DFT results

1. Ba-substituted perovskite SrTiO3 (1 Ba on Sr sites per 4 formula units), (001) film clamped to the lattice of SrRuO3, space group Pm, pseudocubic axes a ≤ b: LDA (remark: not checked against measurements; for one orientation of the dopants; the cell is polar, so this may be a frozen ferroelectric's response; its symmetry isn't settled; omits the quantum motion that keeps real SrTiO3 non-polar; includes local shifts around the defects) ionic polarization from formal charges 9.9 μC/cm²
2. OH-terminated amorphous SiO2 (4.1 OH nm⁻²), reaction O-H* + WF6 → O-WF5* + HF at a full inhibitor layer of acetic acid (bound by AcOH + OH* → C2H3O2* + H2O; 3.4 per nm²), less one molecule per cell,, 10 Pa gas pressure, 1.45 nm² cell: transition-state theory on rev-vdW-DF2//r2SCAN+rVV10 (remark: not checked against measurements; one patch of a glass that a learned potential made; the slab has a lower form; with estimated vibrations) Arrhenius activation energy of the reaction from the adsorbed state (400 °C) 0.78 eV, log10 of the rate constant of the reaction from the adsorbed state in s⁻¹ (400 °C) 6.1, log10 of the reverse rate constant in s⁻¹ (400 °C) 6.2, log10 of the reaction probability per collision (400 °C) -8.6
3. C dangling bond back-bonded to three Si atoms near the interface of SiO2 on the polar faces of 4H-SiC (model 3), 1.0 Å inside 4H-SiC from interface 2, SiO2/4H-SiC on the (000-1) C face: HSE (remark: one site in one model; this method missed its lab check) isotropic C-13 hyperfine coupling of the atom with the most spin (charge state 0) 105.6 MHz
4. HfO2:Bi (Pca2₁, 6.25% cation-site substitution, 1.56% of O sites vacant for charge balance), no applied stress, one SQS realization with cell contents Hf30Bi2O63: LDA mean static permittivity (at fixed strain) 22.1, static permittivity along the long axis a (at fixed strain) 20.0, static permittivity along b (at fixed strain) 23.7, static permittivity along the polar axis c (at fixed strain) 22.8
5. Rh2Si (space group Pnma), Si vacancy: r2SCAN + dilute-defect thermodynamics (remark: not checked against measurements) effective formation energy at low temperature (stoichiometric crystal) 1.49 eV
6. dissociative ionization of gaseous SiOClBr into SiClBr + O⁺ + 2 e⁻ by electron impact: B2GP-PLYP-D3(BJ)//ωB97X-D3(BJ) (remark: not checked against measurements) thermochemical threshold energy at 0 K 19.11 eV
7. ScAl7N8 (space group Cm), Re on Sc's site, an ordered alloy: r2SCAN with HSE06 band edges (remark: spin-orbit coupling matters here, and is left out; less sure for a partly filled d or f shell; an unsure finite-size correction; the carriers may be the host's own; a charge may not be stable; the host's gap may be too narrow) transition level above valence band (+4/+3) 0.48 eV, transition level below conduction band (+4/+3) 4.87 eV
8. auricupride (Cu3Au): RPBE (remark: not checked against measurements) Fermi surface area summed over both spins 32.8 Å⁻², mean Fermi velocity 10.2 ×10⁵ m/s, density of states at the Fermi level 0.296 states/(eV atom)
9. wurtzite GaN with La on 33.3% of the cation sites, (0001) film at +1% biaxial strain, one quasi-random Ga32La16N48 cell: GGA-PBEsol (remark: not checked against measurements) static permittivity perpendicular to c (at fixed strain) 17.99, static permittivity along c (at fixed strain) 21.99
10. otherwise hydrogen-covered silicon (110) face, band of the Si-H stretch of SiH bonded to Ge and two Si (one mode per cell) at the reacting site before the step SiH2Cl2(g) → SiH2Cl* + Cl* (at two bonded surface atoms (bare Ge and bare Ge)), simulation cell of 1.3 nm²: r2SCAN+rVV10 (remark: not checked against measurements; this method's intensities are noisy on Si and Ge, and weak ones by twofold or more) infrared intensity (per cell, field normal to the surface) 4.8 km/mol
11. the gas-phase dissociative electron attachment e⁻ + AlH(OMe)2 → AlH(OMe)⁻ + OCH3: ωB97M-V//ωB97X-D3(BJ) (remark: not checked against measurements) thermochemical threshold energy at 0 K 3.74 eV
12. monoclinic HfO2, magnesium substitutional on hafnium (Mg_Hf), total magnetization (μB): 0 for q = 0, 1 for q = -1: r2SCAN + one-dimensional multiphonon theory with HSE06 coupling (remark: one charge is never the lowest (negative U); one vibration describes it poorly; the host also self-traps holes; from an extrapolated curve; other routes probably dominate; such values missed their lab check badly, and real capture can be far faster) direct multiphonon capture cross-section at 300 K (hole capture at charge -1) 5.8e-22 cm²
13. atomic O coadsorbed with 8.9 preadsorbed C atoms per nm² on Mo(110), A = 1.12 nm²: rev-vdW-DF2 (remark: this method missed its lab check on clean surfaces; the surface itself rearranges; the layer has a lower arrangement that the search missed; may include a further rebuilding of the surface) formation energy (against H2O(g) and H2(g)) -2.13 eV, change in adsorption energy from the clean surface (positive if weaker) -0.31 eV
14. amorphous InGaZnO4 of low density (4.75 g/cm³), Ga atom (bonded to 4 O; 3.65 Å from the defect) at an O vacancy (charge +2; the missing O was bonded to 1 In and 2 Ga; nearest metals In at 2.0 Å, Ga at 2.7 Å, Ga at 3.0 Å, Ga at 3.2 Å and Ga at 3.7 Å): HSE06 on r2SCAN geometries (remark: such values missed their lab check; a learned potential made the glass; includes a lasting rearrangement of the glass) quadrupole coupling C_Q of ⁷¹Ga -18.4 MHz
15. clean Cu(111), reaction HfCp(NMe2)3 → Hf(C5H5)(NMe2)2* + NMe2* (HfCp(NMe2)3 = (cyclopentadienyl)tris(dimethylamido)hafnium) at a full inhibitor layer of hexafluoroacetylacetone (enol) (bound by Hhfac → C5HO2F6* + ½ H2; 2.7 per nm²), 10 Pa gas pressure, 1.48 nm² cell: transition-state theory on r2SCAN+rVV10 (remark: not checked against measurements; from a constrained structure, not a true saddle; the inhibitors move aside, over an unknown barrier; with estimated vibrations) log10 of the prefactor of the reaction from the adsorbed state in s⁻¹ (250 °C) 9.8, log10 of the rate constant of the reaction from the adsorbed state in s⁻¹ (250 °C) -15.6
16. cleavage of the SiF2–OH bond in gas-phase SiF2(OH): r2SCAN-D4//ωB97X-D3(BJ) (remark: not checked against measurements) bond dissociation energy at 0 K 3.63 eV
17. RuAl intermetallic (space group Pm-3m, no. 221), nitrogen interstitial defect (N_i), p(NH3) = p(H2) = 1 bar, assuming no compound formation: r2SCAN+rVV10 on rescaled r2SCAN geometries (remark: not checked against measurements) log10 of the solubility in N atoms per host atom (100 °C) -12.2, log10 of the solubility in N atoms per host atom (400 °C) -6.2, log10 of the solubility in N atoms per host atom (800 °C) -3.2
18. β-Ga2O3 (space group C2/m, no. 12), arsenic substitutional on oxygen (As_O), O site in a shell of 4 Ga, mean radius 2.01 Å, charge states +4 and +3 with net moments of 1 μB and 0 μB respectively: r²SCAN (remark: it has rearranged away from the named sites; one charge is never the lowest (negative U); an unsure charge correction; such values missed their lab check) relaxation energy (charge +4, from the geometry of charge +3) 1.47 eV, relaxation energy (charge +3, from the geometry of charge +4) 1.38 eV
19. RuO2(ads) → RuO(ads) + O(ads) on Ru(0001) at a C precoverage of 3.9 nm⁻², A = 1.02 nm²: r2SCAN+rVV10//rev-vdW-DF2 (remark: the same calculation in rev-vdW-DF2 missed its lab check on clean surfaces' barriers; the search may have missed a lower arrangement of the layer; the clean surface was searched harder than the layer) energy of the transition state less that on the clean surface, both relative to the gas 0.74 eV
20. aqueous conversion of [In(N2H5)(OH)(H2O)4]³⁺ (octahedral, singlet, ligand bound by 1 amine N, protonated at amine N) to [In(N2H4)(H2O)6]³⁺ (capped trigonal prismatic, singlet, ligand bound by 1 amine N), balanced by liquid water; ligand, in any protonation state: hydrazine: ωB97M-V/SMD//B3LYP-D4 with 12 explicit outer waters and a learned potential's vibrations (remark: not checked against measurements; unsure by about 10 kJ/mol) standard Gibbs energy change at 25 °C 11.0 kJ/mol
21. interstitial H near the interface of Si4O5N2 on Si(001), 2.5 Å into the Si from interface 2, bonded to 2 Si at charge +1, bonded to 1 Si at charge -1: HSE (remark: one site in one model) net spin moment (charge state 0) 1 μB, length of the H atom's shortest bond, to Si (charge state 0) 1.615 Å, intrinsic atomic orbital (IAO) charge of the H atom (charge state 0) -0.09 e, largest Hirshfeld spin of one atom, on Si (charge state 0) 0.36 μB
22. the reaction HCl* + O* → OH* + Cl* on Co(0001): RPBE//rev-vdW-DF2 (remark: the path may rise further; only an estimate, as no saddle converged) activation barrier from the separately adsorbed reactants 0.24 eV
23. fcc Rh(111)/bcc Mo(110)/fcc Rh(111) sandwich with 2 atomic layers of Mo, bottom/middle/top, surface cell ratio 6:5:6, ε_max = 3%, in-plane rotation of close-packed rows between adjacent crystals 19° (lower interface), 19° (upper interface), twin-related leads: r2SCAN + Landauer transport (remark: this method missed its lab check on sharp joins of pure metals; an idealized interface; it has moments that may be an artifact) specific resistance 1.09 fΩ m², mean electron reflection probability 70.9 %, Landauer conductance per area 0.6528 ×10¹⁵ S/m²
24. α-AlF3 (01-12) surface with one additional AlF3 unit on it, ligand transfer F* + SiHCl(CH3)2 → H* + SiFCl(CH3)2, which hands H to the added Al atom (originally bonded to 5 F), cell area 1.92 nm²: transition-state theory on HSE06-D3(BJ)//r2SCAN+rVV10 (remark: r2SCAN+rVV10 missed its lab check on barriers; a lower path may exist; the barrier may be largely the molecule's release from another site) log10 of the rate of crossing the barrier in s⁻¹ (from the gas at 1 Torr, per free site, 150 °C) -11.8, log10 of the rate of crossing the barrier in s⁻¹ (from the gas at 1 Torr, per free site, 250 °C) -9.6, log10 of the rate of crossing the barrier in s⁻¹ (from the gas at 1 Torr, per free site, 350 °C) -8.0, log10 of the rate constant of crossing the barrier in s⁻¹ (from the adsorbed state, 150 °C) -10.9, log10 of the rate constant of crossing the barrier in s⁻¹ (from the adsorbed state, 250 °C) -6.5, log10 of the rate constant of crossing the barrier in s⁻¹ (from the adsorbed state, 350 °C) -3.5